Simulation summary

* hydroxylated monoclinic HfO$_2$(-111) slab with a terminal OH density of 2.3 nm⁻² and a bridging OH density of 2.3 nm⁻², reaction O-H* + MoO2Cl2 → O-MoO2Cl* + HCl at a full inhibitor layer of butanethiol (bound by BuSH + OH* → C4H9S* + H2O; 3.8 per nm²), 1.31 nm² cell, gas at 10 Pa: transition-state theory on HSE06-D3(BJ)//r2SCAN+rVV10 (remark: not checked against measurements; from a constrained structure, not a true saddle; the inhibitors move aside, over an unknown barrier; the products lie above the transition state; the separated products may be too high; with estimated vibrations) log10 of the net rate per site in s⁻¹ at 250 °C, for this reaction in the absence of competing ones -5.1, log10 of the net rate per site in s⁻¹ at 400 °C, for this reaction in the absence of competing ones -3.5, log10 of the net rate per site in s⁻¹ at 550 °C, for this reaction in the absence of competing ones -2.6